At the r²SCAN level, the (010) face of InGaAlSb$_{3}$ [Cm, no. 8] (slab thickness = 6.6 Å) (remark: doubtful: it includes the strain energy of another functional's geometry) shows a surface energy of 0.53 J/m2.
At the r²SCAN+rVV10 level, S-site P (P$_{S}$) in Tl$_{3}$SbS$_{3}$ [R3m, no. 160] (site fraction 1/12) (remark: doubtful: it includes the strain energy of another functional's geometry) shows a substitution energy of 2.28 eV.
At the HSE06@PBE level, the (110) surface of Rb2SiF6 [Fm-3m] (6.1 Å film) shows an electron affinity of 1.16 eV.
At the GGA-PBEsol level, the (110) face of L10 AuCu [P4/mmm, no. 123] (slab thickness = 8.0 Å) shows a work function of 5.01 eV.
According to PET-OMat-S (machine-learned potential), Bi substituting for Se (site 2 of 5) in Cd4Hg2SSe5 [P3m1] (1 in 15) has a substitution energy of 2.40 eV.
At the GGA-PBE level, GeSi$_{9}$ [Cm, no. 8] shows a lattice constant a of 6.740 Å, a lattice constant b of 3.892 Å and a lattice constant c of 16.03 Å.
According to r²SCAN, Sc$_{2}$GeSiO$_{7}$ [Cm, no. 8] has a mean electron effective mass of 2.27 m_e.
According to LAK, SnSi [P63mc] has a volume of 28.4 Å³/atom.
At the GGA-PBEsol level, P-site As (As$_{P}$) (next to 3 Ta and 3 W) in TaWMoP$_{3}$ [P3m1, no. 156] (site fraction 1/12) (remark: doubtful: it includes the strain energy of another functional's geometry) shows a substitution energy of 1.03 eV.
According to GGA-PBE, Mg3Cd3Se5S [P31m] has a volume of 27.7 Å³/atom.
According to LAK, Sb substituting for W in delta-WN [P-6m2] (25% Sb) has a density of states within about 0.4 eV of the Fermi level of 0.337 states/eV per atom.
At the GGA-PBE level, a (11-20)-cut slab of BaSrO$_{2}$ (approx. thickness: 8 Å, orientation: {110} (parent cubic basis), substitution: Mg for outermost Ba) shows an electron affinity of 2.13 eV.
At the HSE03 level, S-site Br (Br$_{S}$) (6-fold site) in a sheet of GeBi$_{2}$S$_{2}$Te$_{2}$ (site fraction 1/8) (remark: doubtful) shows a net spin moment of the cell of 0.001 μB and a largest spin moment on one atom of 0.000 μB.
At the PBE+D3(BJ) level, a neutral missing In atom (v$_{In}$) in a sheet of BiInSe$_{3}$ (simulation box of 20 atoms) shows a theoretical widest gap near the Fermi level of 0.936 eV and a theoretical gap between filled and empty levels of 0.000 eV.
At the revTPSS level, the (010) surface of Pb5S4Se [Immm] (11.9 Å film) shows a theoretical band gap of 1.16 eV.
At the GGA-PBEsol level, TaNb3N4 [Imm2] shows a lattice constant a of 2.955 Å, a lattice constant b of 11.04 Å, a lattice constant c of 5.120 Å, a density of 10.26 g/cm³, a mean distance to the nearest neighbour of 2.186 Å and a shortest distance between two atoms of 2.178 Å.